We ran DFT (r2SCAN) on AgCr2PaO8 (I-4m2) and found that its B/G is 4.19, its longitudinal sound velocity is 5.62 km s⁻¹, its transverse wave speed cT is 2.39 km s⁻¹, its mean sound speed is 2.71 km s⁻¹, its Debye characteristic temperature is 340 K and its minimal lattice thermal conductivity (k_min) is 1.0 W/(m·K).

We ran DFT (r2SCAN) on orthorhombic ScHfGa3 intermetallic (Cmcm) (remark: metallic, and in good metals electrons carry most of the heat) and found that its B/G is 1.67, its longitudinal sound velocity is 4.85 km s⁻¹, its transverse wave speed cT is 2.80 km s⁻¹, its mean sound speed is 3.10 km s⁻¹, its Debye characteristic temperature is 354 K and its minimal lattice thermal conductivity (k_min) is 0.85 W/(m·K).